Simulation summary

| Formula | Symmetry | System | experiment | Functional | Remark | Result |
|---|---|---|---|---|---|---|
| CsYHgSe3 | Cmcm | +1.5% uniaxial strain along [010], other dimensions held | unstrained CsYHgSe3 (orthorhombic, Cmcm): band gap 2.54 eV (single crystal, (001) face, measured on (001) crystal face) | r2SCAN | - | calculated band gap E_g 1.8 eV |
| Pb₅Sn₂Se₂Te₅ | R3m | - | - | GFN1-xTB (tight binding) | - | V/N 27 Å3/atom |
| SiGeS₄ | I4̄ | -3% biaxial strain in the (100) plane, other dimensions held | - | SCAN | - | m_e* 0.85 m0 |
| CaRuO₄ | I4₁/amd | -1% biaxial strain in the (001) plane | - | r2SCAN | - | V/N 15 Å3/atom |
| C10H10Cl2CdN6O2 | P-1 | +1.2% biaxial strain in the (001) plane | - | HSE06+D3 | - | d_max from H to its first coordination shell 1.084 Å |
| Ti3AlN | Pm-3m | -3% biaxial strain in the (111) plane | - | PBEsol | - | strain energy per atom 18.14 meV atom⁻¹; mean in-plane normal stress in the tension-positive convention -7.610 GPa |
| NaCl-type CdTe | - | -1.5% biaxial strain in the (110) plane | - | LDA | - | DOS within ~0.2 eV of E_F 0.491 states/eV per atom; Fermi velocity averaged over the Fermi surface 5.784 10⁵ m/s |
| Pb₂Mg₃S₄Se | R3m | - | - | HSE06 | - | calculated band gap E_g 1.5 eV |
| AgGaS₂ | R3m | on the lattice of AgAlS2 | - | LDA | - | m_e* 0.28 m0 |
| Co₃PtNi₂ | P3m1 | - | - | HSE06 | - | DOS within ~0.2 eV of E_F 0.294 states/eV per atom; spin polarisation near the Fermi level -21.42 %; largest on-site spin moment 2.129 μ_B |
| LiLa2AgO2S2 | P-4m2 | - | - | r2SCAN | - | calculated band gap E_g 2.8 eV |
| Ag₂CuSn | P4/mmm | - | - | HSE06 | - | calculated band gap E_g 0.0 eV |
| BeCd₆Se₇ | R3 | - | - | PBEsol | - | compression modulus 56 GPa |
| TiSn₄S₁₀ | P3̄m1 | - | - | r2SCAN+rVV10 | doubtful: it includes the strain energy of another functional's geometry | formation enthalpy -0.8 eV per atom |
| Cd₄TaNbO₉ | P3c1 | - | - | r2SCAN | - | m_e* 0.40 m0 |
| Hf2In2C | R-3m | - | - | rev-vdW-DF2 | - | V/N 19 Å3/atom |